When phosphorus at the coincidence-lattice interface between Ru(0001) and the Si-terminated (111) face of cubic 3C-SiC (solute at the most compressed of the Ru sites, 0.76 nm² of interface per solute, matching 4:3 surface unit cells, rotated 30°, SiC at 1.4% and 1.4% strain) is calculated with r²SCAN (remark: not checked against measurements; an idealized interface, with no sites tried inside the SiC), the E_seg relative to a substitutional site in bulk Ru (negative if bound) is -0.06 eV. When Ta at the hcp Ru Σ13 (31-40)[0001] symmetric tilt boundary (areal solute density 1/0.83 nm⁻²) is calculated with r²SCAN (remark: this method missed its lab check), the segregation energy at the most stable site, relative to a substitutional site in bulk Ru (negative = favorable segregation) is -0.90 eV. We ran r²SCAN on Zn at the coincidence interface between Ru(0001) and β-Si3N4(0001) (substituting at the most open Ru lattice site, areal density one solute per 1.58 nm², 25:3 cell matching, rotation angle 30°, Si3N4 in-plane strains of 2.6% and 2.6%) (remark: not checked against measurements; an idealized interface, with no sites tried inside the Si3N4) and found that its E_seg relative to a substitutional site in bulk Ru (negative if bound) is -1.09 eV. We ran r²SCAN on Cu-segregated Ru(0001)/TiN(001) coincidence interface (1 solute per 1.01 nm², 16:11 surface unit cell match, twist angle 4.3°, TiN strain 3.1% and -0.2%) (remark: not checked against measurements; an idealized interface, with no sites tried inside the TiN) and found that its segregation energy at the most stable site, relative to a substitutional site in bulk Ru (negative = favorable segregation) is -1.31 eV.